According to r2SCAN+rVV10, the band of the up-and-down vibration of H bonded to three Ru (one mode per cell) at the reacting site after the step OMe* → H2C=O* + H* (earlier: OMe is adsorbed alone) on bare Ru(0001) (1.0 nm² cell) (remark: such values missed their lab check in r2SCAN+rVV10; the product may have lower forms) has a harmonic wavenumber of 1227 cm-1 and a harmonic wavenumber with D in place of H of 872 cm-1.
At the HSE06 level, La on Hf's site next to Y on Hf's site in HfO2 in Pca21 (charge -1, spin 1/2, about C1 symmetry, nucleus: La with 8 O at 2.29 to 3.08 Å, part of the defect, 2.29 Å from the atom with the most spin) (remark: this charge is never the stable one; the electron may be partly the host's own) shows a net spin on the atom (in its Voronoi cell) of 0.035 electrons, a net s spin on the atom (in its PAW sphere) of 0.004 electrons, a net p spin on the atom (in its PAW sphere) of 0.022 electrons, a net d spin on the atom (in its PAW sphere) of 0.007 electrons and a net f spin on the atom (in its PAW sphere) of 0.005 electrons.
At the ωB97M-V/SMD//B3LYP-D4 with 12 explicit outer waters level, the TiO(C6H5O)(OH)3²⁻ ion in water solution (square pyramidal, singlet, ligand bound by 1 phenolic O; ligand, in any protonation state: phenolate) shows a total intrinsic atomic orbital charge on the outer waters of -0.66 e.
According to r2SCAN+rVV10, the reaction GeH3* → GeH2* + H* (decomposition of an adsorbed fragment; the group's H moves to a surface Ge atom that is two bonds from its site, and its Ge atom bonds to a surface Ge atom that is two bonds from its site) at the two atoms of one dimer (Ge-GeH3 and Ge-H) on otherwise clean Ge(001)-2×1 with its in-plane lattice constant strained by −3.0% (2.41 nm² surface cell) (remark: a state with two lone dangling bonds may have a lower, spin-polarized form) has a length of the new H-Ge bond in the product of 1.54 Å and a length of the new Ge-Ge bond in the product of 2.50 Å.
At the HISS + transition-state theory with r2SCAN prefactors level, a-In-Sc-O (In:Sc = 5:1) containing an H_i defect (site-averaged) (remark: a learned potential made the glass; not checked against measurements) shows a log10 of the lowest-barrier hop's rate per second (charge +1, the proton moves to another O, at 100 °C) of 4.4, a log10 of the lowest-barrier hop's rate per second (charge +1, the proton moves to another O, at 250 °C) of 6.8 and a log10 of the lowest-barrier hop's rate per second (charge +1, the proton moves to another O, at 400 °C) of 8.2.
According to HSE06, the N-Ta pair (NO–TaZr) in monoclinic zirconium(IV) oxide in P21/c, No. 14 (charge -1, spin 1/2, on the O site with 4 Zr at a mean 2.21 Å, about C1 symmetry, nucleus: Zr with 6 O at 2.07 to 2.32 Å and 1 N at 2.19 Å, 3.26 Å from the atom with the most spin) (remark: not checked against measurements) has a quadrupole coupling eQVzz/h of ⁹¹Zr of 29.2 MHz and a field-gradient asymmetry η of 0.75.
According to HSE06, substitutional Si on the C site near the SiO2/4H-SiC(1-100) interface (d = 0.2 Å from interface 2 into a-SiO2, first shell 1 O / 3 Si) (remark: one site in one model; one charge is only metastable; this method missed its lab check) has a transition level above valence band of amorphous SiO2 (-1/-2) of 6.36 eV and a transition level below conduction band of amorphous SiO2 (-1/-2) of 1.11 eV.
According to HSE06, Ga-site Au (AuGa) in zinc-blende gallium monophosphide in F-43m, No. 216 (charge +1, spin 3/2, about Td symmetry, nucleus: Ga with 4 P at 2.36 Å, 6.67 Å from the atom with the most spin, mean of 12 alike) (remark: the ground state is unsure; the isotropic part lacks core polarization) has an isotropic ⁶⁹Ga hyperfine coupling a of -3.72 MHz and an axial ⁶⁹Ga hyperfine coupling b (A∥ = a + 2b) of -0.10 MHz.
According to rev-vdW-DF2//r2SCAN+rVV10, the reaction Al(C2H5)* + 2 F* → Al vacancy + AlF2(C2H5)(g) at a top Al atom (originally bonded to 5 F) on α-AlF3(11-20) (1.39 nm² cell) (remark: not checked against measurements) has a desorption energy of the etch product of 3.51 eV.
According to HSE06 on r2SCAN geometries, a Zn atom (bonded to 4 O at 1.94 to 2.02 Å) in amorphous oxide with a metal composition of In:Ga:Zn = 3:1:1 (pristine, quenched model 5) (remark: such values missed their lab check; a learned potential made the glass) has a quadrupole coupling C_Q of ⁶⁷Zn of 24.3 MHz.
According to rev-vdW-DF2//r2SCAN+rVV10, the etch step (*CH2)SiF3 + H2O(g) → *CH3 + SiF3(OH)(g) (H2O breaking the last Si-C back bond) on α-cristobalite SiO2(101) slab terminated by 4.9 single Si–OH groups per nm² of surface (1.63 nm² surface cell) (remark: not checked against measurements) has an adsorption energy before reaction (negative if bound) of -0.56 eV, a reaction energy (from the separated reactants to the separated products) of -0.61 eV, a reaction energy (from the separated reactants to the separated products, at the best site found) of -0.68 eV, a reaction energy (from the separated reactants to the adsorbed products, before desorption) of -1.25 eV and a desorption energy of the gaseous product of 0.64 eV.
According to harmonic transition-state theory on RPBE//rev-vdW-DF2, AlH(CH3)2* → Al(CH3)2* + H* on Al/Ni-terminated NiAl(110) with 2.4 Cp/nm² preadsorbed (surface cell area 1.64 nm²) (remark: the layer rearranges into a higher form than its reference, and a lower one may exist; the search may have missed a lower arrangement of the layer) has a log10 of the forward rate constant in s⁻¹ (200 °C) of 12.1, a log10 of the forward rate constant in s⁻¹ (300 °C) of 12.3, a log10 of the forward rate constant in s⁻¹ (400 °C) of 12.4 and a log10 of the backward rate constant in s⁻¹ (300 °C, per site at unit coverages) of 12.9.
According to r2SCAN+rVV10 with HSE06 band edges, Pb-site Sr (SrPb) in galena (lead monosulfide) (remark: this method missed its lab check) has an only stable charge of 0.00 e.
According to optB88-vdW//rev-vdW-DF2, the reaction CH3C(CH2)N* → CH3CN* + CH2* on Si-terminated CoSi2(111) precovered with 5.4 N per nm² (1.12 nm² cell) (remark: the same calculation in rev-vdW-DF2 missed its lab check on clean surfaces' barriers; the surface itself rearranges; the layer rearranges into a lower form than its reference; the layer has a lower arrangement that the search missed; the barrier may be too high, as the path starts above the reactants' lowest state; may include a further rebuilding of the surface; the layer is metastable) has a reverse activation barrier from the separately adsorbed products of 1.09 eV.
According to HSE06, the vacancy-vacancy pair (VO–VO) in hafnium zirconate in Pc, No. 7 (O sites coordinated by 2 Hf + 1 Zr (mean bond 2.11 Å) and by 2 Hf + 2 Zr (mean bond 2.19 Å), magnetic moment 0 μB for q = +2 and 1 μB for q = +1) (remark: the host also self-traps holes; such values missed their lab check) has an emission width at 0 K (hole capture at charge +1) of 0.48 eV.
At the ωB97M-V//ωB97X-D3(BJ) level, the reactant complex of the gas-phase protolysis Ti(N(CH3)2)2Cl2 + N2H4 → Ti(N(CH3)2)(NH2NH)Cl2 + HN(CH3)2 (total electron spin 0) (remark: not checked against measurements) shows an enthalpy at 298 K relative to the separated reactants of -62.2 kJ/mol.
According to harmonic transition-state theory on rev-vdW-DF2, the reaction Al(C2H5)2F* → Al(C2H5)F* + C2H5* on Al-terminated D023-ZrAl3(110) (remark: this method missed its lab check on barriers) has a log10 of the forward rate constant in s⁻¹ (200 °C) of 12.5, a log10 of the forward rate constant in s⁻¹ (300 °C) of 12.5, a log10 of the forward rate constant in s⁻¹ (400 °C) of 12.5, a log10 of the backward rate constant in s⁻¹ (300 °C, per site at unit coverages) of 11.1 and a log10 of the reaction probability per collision from the gas (300 °C) of 0.0.
According to rev-vdW-DF2, the band of the in-plane vibration of H bonded to three Ir (the highest in wavenumber of 3 such; 2 modes per cell) at the reacting site after the step SiH3* → SiH2* + H* (earlier: SiH4 dissociates at its bond to H) on bare Ir(111) (1.0 nm² cell) (remark: not checked against measurements; one H had left the Si atom beforehand, which the equation doesn't show; the product may have lower forms) has an infrared intensity (per cell, field normal to the surface) of 0.4 km/mol.
At the HISS level, Ti-site Ni (NiTi) in rutile titanium(IV) oxide (total spin moment of 2 μB in the +2 charge state and 1 μB in the +1 charge state) (remark: the same atoms are lower as another defect; the spin is unsure; one charge is never the lowest (negative U); depends on the cell's size) shows a mass-weighted displacement ΔQ between the charge states (+2/+1) of 2.91 amu^½ Å and a largest displacement of an atom between the charge states (+2/+1) of 0.22 Å.
According to r2SCAN on HSE06 geometries, the Cl-Ti pair (ClC–TiSi) in 4H-carborundum (4H polytype, charge +1, spin 1, on the quasi-cubic site of C and the quasi-cubic site of Si, about Cs symmetry, nucleus: C with 4 Si at 1.86 to 1.89 Å, 6.72 Å from the atom with the most spin, mean of 2 alike) (remark: the ground state is unsure) has a net spin on the atom (in its Voronoi cell) of 0.017 electrons.
At the optB86b-vdW on r2SCAN geometries level, solute Be atoms in tantalum(III) nitride in P-6m2, No. 187 (rich limits from the elemental reference phases or the onset of spontaneous vacancy formation, neglecting secondary compound phases) (remark: not checked against measurements) shows an equilibrium activation energy of diffusion as an interstitial, from its most stable site (Ta-rich) of 4.21 eV and an equilibrium activation energy of diffusion as an interstitial, from its most stable site (N-rich) of 6.52 eV.
According to PBEsol ΔSCF on r2SCAN+rVV10 geometries, a C atom (bonded to 2 H and C, and to 3 Mo of the surface; one of 2 alike) of intact adsorbed (2,4-dimethylpentadienyl)(ethylcyclopentadienyl)ruthenium on clean (110) surface of molybdenum (areal coverage of 0.89 per square nanometer) (remark: not checked against measurements; partly dissociated, with a bond stretched by over 18%) has a core-level C 1s binding-energy shift (relative to C bonded to 2 H, C and Ru in gaseous Ru(EtCp)(dmpd), after adding the adsorbate-free surface's work function) of 0.04 eV.
According to binary-encounter-Bethe (BEB) theory on G0W0 levels//ωB97X-D3(BJ), gaseous Rh(acac)(CO) (name: (acetylacetonato)(carbonyl)rhodium) (remark: not checked against measurements) has a total electron-impact ionization cross section at 8 eV of 0.0487 Å², a total electron-impact ionization cross section at 10 eV of 0.962 Å², a total electron-impact ionization cross section at 12 eV of 2.31 Å², a total electron-impact ionization cross section at 15 eV of 4.66 Å², a total electron-impact ionization cross section at 20 eV of 9.91 Å² and a total electron-impact ionization cross section at 30 eV of 17.6 Å².
At the ωB97M-V/SMD//B3LYP-D4 level, the third intermediate in breaking the Si-N bond of the silicon nitride model cluster Si(NH2)(OH)2-NH2 with H3PO4 in water (3 further explicit waters, etchant at 1 mol/L, associative path; at this point: adduct) shows a Si-N Wiberg bond order (bond to the leaving group) of 0.47, an intrinsic atomic orbital charge on the central Si of 1.85 e and an intrinsic atomic orbital charge on the leaving N of -0.77 e.
At the r²SCAN level, the Bi-F pair (Bi_Si–F_i) in diamond cubic elemental silicon in Fd-3m, No. 227 (total spin moment of 0 μB in the +2 charge state and 1 μB in the +1 charge state) (remark: one charge is never the lowest (negative U); the pair isn't bound at some charges; such values missed their lab check) shows a relaxation energy (charge +2, from the geometry of charge +1) of 0.09 eV, a Huang Rhys factor (charge +2, from the geometry of charge +1) of 5.8, an effective phonon energy (charge +2, along the +2/+1 configuration coordinate) of 16 meV, an effective phonon energy (charge +1, along the +2/+1 configuration coordinate) of 13 meV and an emission width at 0 K (hole capture at charge +1) of 0.10 eV.
According to harmonic transition-state theory on r2SCAN+rVV10//rev-vdW-DF2, the surface reaction Mo(CO)2_ads → Mo(CO)_ads + CO_ads on Mo5Si3(110), Si termination (remark: the same calculation in rev-vdW-DF2 missed its lab check on barriers; only an estimate, as no saddle converged) has a log10 of the forward rate constant in s⁻¹ (200 °C) of 5.4, a log10 of the forward rate constant in s⁻¹ (300 °C) of 6.7, a log10 of the forward rate constant in s⁻¹ (400 °C) of 7.5 and a log10 of the backward rate constant in s⁻¹ (300 °C, per site at unit coverages) of 6.5.
According to DLPNO-CCSD(T)/CBS//B3LYP-D4 plus ωB97M-V/SMD solvation, the aqueous reaction H2O2 + H10O7Si5 (SMILES O[Si]1(O)O[SiH2]O[SiH2]O[SiH2]O[SiH2]O1) → Si(OH)2(OOH)(OSiH2OSiH2OSiH2OSiH2OH) (purely implicit solvation in pure water, undissociated molecules at 1 M) (remark: checked against only a few measurements) has a Gibbs energy of reaction at 25 °C of 51.3 kJ/mol.
At the ωB97M-V//r2SCAN+rVV10 level, the reaction B(CH3)3(g) → B(CH3)2* + CH3* (dissociative adsorption) at the two atoms of one dimer (bare C and bare C) on otherwise H-covered diamond(001)-2×1 (1.01 nm² cell) (remark: not checked against measurements) shows an adsorption energy before reaction (negative if bound) of -0.47 eV and a reaction energy (from the separated reactants to the product) of -2.58 eV.
At the r2SCAN ΔSCF on r2SCAN+rVV10 geometries level, an N atom (in H7NSi3; bonded to 3 Si) of reacted trisilylamine (split into H7NSi3 (on N) and 2 × H (on Al)) on bare AlN(10-10) (coverage 1.08 per nm²) (remark: its lab check passed, but had no case like this; other products may be lower) shows a core-level N 1s binding energy (from the vacuum level of the adsorbate-free surface, calibrated to one measured line) of 403.01 eV, a core-level N 1s binding-energy shift (relative to the substrate's own line) of 1.90 eV, an initial-state part of the N 1s shift (relative to the substrate's own line) of 1.43 eV and a final-state (screening) part of the N 1s shift (relative to the substrate's own line) of 0.47 eV.
According to r2SCAN+rVV10 with HSE06 band edges, interstitial Ti (Ti_i) in cristobalite-like germanium(IV) selenide in I-42d, No. 122 (under the most favourable growth conditions for the dopant, Δμ_Ti = -3.09 eV relative to the elemental phase) (remark: a lower state may be missing; not checked against measurements) has a formation energy with Fermi level at valence band top (charge -4) of 11.13 eV and a formation energy with Fermi level in mid gap of 2.75 eV.
According to DD-RSH-CAM, Al-site In (InAl) in Al8SbAs7 in F-43m, No. 216 (ordered alloy, 16e site, 4 As neighbours at a mean 2.48 Å) has a distance from the In atom to its nearest neighbour, As (charge 0) of 2.62 Å and a displacement of the In atom from the lattice site (charge 0) of 0.02 Å.
At the HSE06 level, oxygen vacancy with incorporated nitrogen near the interface between amorphous ZrO2 and the amorphous SiO2 beneath it (in the amorphous ZrO2, 0.3 Å away from interface 1) (remark: one site in one model; the glass itself may hold the carrier; the passivant doesn't stay bonded at the defect; the defect moves or rebonds away from this site; includes a wider rearrangement of the stack; an unsure charge correction; this method missed its lab check) shows a transition level above valence band of amorphous ZrO2 (+5/+3) of 0.82 eV.